{"formula": "ordered Ga0.25Al0.75N", "sg": "No. 6", "case": "under uniaxial strain of +3.6% in the [100] direction", "xc": "PBEsol", "unit-cell parameter a [Å]": 5.614, "b-axis lattice constant [Å]": 3.100, "lattice parameter c [Å]": 10.00, "mass per unit volume [g/cm^3]": 3.943, "average nearest-neighbour interatomic distance [Å]": 1.908, "shortest center-to-vertex distance in the N coordination polyhedron [Å]": 1.899}
{"formula": "Pd2NiZn", "sg": "Pmm2", "xc": "LDA", "unit-cell parameter a [Å]": 2.703, "b-axis lattice constant [Å]": 4.163, "lattice parameter c [Å]": 4.566, "mass per unit volume [g/cm^3]": 10.89, "average nearest-neighbour interatomic distance [Å]": 2.576}